Simulation summary

ordered RbBr0.5Cl2.5 [P2_1/m, monoclinic], (010) surface
functional: r2SCAN meta-GGA
IP: 6.7 eV

AlSbTe [Pnma], (001) surface
functional: r2SCAN+rVV10
IP: 5.0 eV

ZnB2Se4 [I-42m, tetragonal], (101) surface
functional: r2SCAN+rVV10
IP: 5.7 eV

Pb4Sn2TaAsO13 [P2_1, monoclinic], (001) surface
functional: r2SCAN meta-GGA
IP: 6.9 eV